formula & case & theory & remark & C_Q(⁶⁷Zn) [MHz] & net unpaired spin inside the atomic Voronoi polyhedron [electrons] \\
\hline
ZnO (zinc(II) oxide) & substitutional Pt on the Zn site, charge +2, spin 1, about C3v symmetry, nucleus: Zn with 4 O at 1.92 to 2.07 Å, 3.04 Å from the atom with the most spin, mean of 3 alike & DD-PBE0 on HSE06 geometries & the ground state is unsure & 30.4 & -0.001 \\